At the scalar-relativistic PBE0 level, the isolated neutral Be–W diatomic system (most stable electronic state found, E = 0 for the dissociated atoms) (remark: not checked against measurements; lacks spin-orbit coupling, which matters here) shows an interaction energy at a separation of 2.2 Å of -1.321 eV.
At the scalar-relativistic Hartree-Fock level, the isolated neutral Cl–La diatomic system (most stable electronic state found, E = 0 for the dissociated atoms) (remark: not checked against measurements) shows an interaction energy at a separation of 2 Å of 0.014 eV and an interaction energy at a separation of 2.2 Å of -2.669 eV.
According to scalar-relativistic CCSD(T), the isolated neutral Li–Sr diatomic system (most stable electronic state found, E = 0 for the dissociated atoms) (remark: not checked against measurements) has an interaction energy at a separation of 0.1 Å of 7940.8 eV, an interaction energy at a separation of 0.125 Å of 5504.5 eV, an interaction energy at a separation of 0.15 Å of 3985.0 eV, an interaction energy at a separation of 0.2 Å of 2298.9 eV, an interaction energy at a separation of 0.25 Å of 1471.6 eV and an interaction energy at a separation of 0.3 Å of 1017.6 eV.
At the scalar-relativistic PBE0 level, the isolated neutral Cu–I diatomic system (most stable electronic state found, E = 0 for the dissociated atoms) (remark: not checked against measurements) shows an interaction energy at a separation of 2.2 Å of -2.888 eV.
According to scalar-relativistic ωB97M-V, the isolated neutral Sc–Ir diatomic system (most stable electronic state found, E = 0 for the dissociated atoms) (remark: not checked against measurements; lacks spin-orbit coupling, which matters here) has an interaction energy at a separation of 1.6 Å of 0.895 eV and an interaction energy at a separation of 1.8 Å of -3.135 eV.
At the scalar-relativistic PBE0 level, an isolated pair of neutral Ba and Tl atoms (lowest electronic state found, relative to the separate atoms) (remark: not checked against measurements) shows an interaction energy at a separation of 0.9 Å of 597.1 eV, an interaction energy at a separation of 1 Å of 378.7 eV and an interaction energy at a separation of 1.1 Å of 244.5 eV.
At the scalar-relativistic CCSD(T) level, the isolated neutral Ar–Cr diatomic system (most stable electronic state found, E = 0 for the dissociated atoms) (remark: not checked against measurements) shows an interaction energy at a separation of 0.2 Å of 8297.8 eV, an interaction energy at a separation of 0.25 Å of 5260.7 eV, an interaction energy at a separation of 0.3 Å of 3449.8 eV, an interaction energy at a separation of 0.35 Å of 2352.5 eV, an interaction energy at a separation of 0.4 Å of 1648.3 eV and an interaction energy at a separation of 0.45 Å of 1186.2 eV.
At the scalar-relativistic Hartree-Fock level, the isolated neutral V–Fe diatomic system (most stable electronic state found, E = 0 for the dissociated atoms) (remark: not checked against measurements) shows an interaction energy at a separation of 1.1 Å of 38.09 eV, an interaction energy at a separation of 1.2 Å of 25.23 eV, an interaction energy at a separation of 1.3 Å of 17.46 eV, an interaction energy at a separation of 1.4 Å of 12.70 eV, an interaction energy at a separation of 1.5 Å of 9.583 eV and an interaction energy at a separation of 1.6 Å of 7.381 eV.
At the scalar-relativistic r²SCAN level, an isolated pair of neutral Ag and Sb atoms (lowest electronic state found, relative to the separate atoms) (remark: not checked against measurements) shows an interaction energy at a separation of 2.4 Å of -1.586 eV.
At the scalar-relativistic r²SCAN level, the isolated neutral N–Zn diatomic system (most stable electronic state found, E = 0 for the dissociated atoms) (remark: not checked against measurements) shows an interaction energy at a separation of 0.125 Å of 10066.3 eV, an interaction energy at a separation of 0.15 Å of 7260.7 eV, an interaction energy at a separation of 0.2 Å of 4111.1 eV, an interaction energy at a separation of 0.25 Å of 2552.9 eV, an interaction energy at a separation of 0.3 Å of 1707.8 eV and an interaction energy at a separation of 0.35 Å of 1197.2 eV.
According to scalar-relativistic MP2, the isolated neutral Mg–Ge diatomic system (most stable electronic state found, E = 0 for the dissociated atoms) (remark: not checked against measurements) has an interaction energy at a separation of 1.8 Å of 3.033 eV, an interaction energy at a separation of 2 Å of 0.808 eV, an interaction energy at a separation of 2.2 Å of -0.261 eV and an interaction energy at a separation of 2.4 Å of -0.687 eV.
At the scalar-relativistic r²SCAN level, the isolated neutral Ag–Ba diatomic system (most stable electronic state found, E = 0 for the dissociated atoms) (remark: not checked against measurements) shows an interaction energy at a separation of 0.8 Å of 716.8 eV, an interaction energy at a separation of 0.9 Å of 451.1 eV, an interaction energy at a separation of 1 Å of 282.0 eV, an interaction energy at a separation of 1.1 Å of 177.5 eV, an interaction energy at a separation of 1.2 Å of 113.4 eV and an interaction energy at a separation of 1.3 Å of 73.49 eV.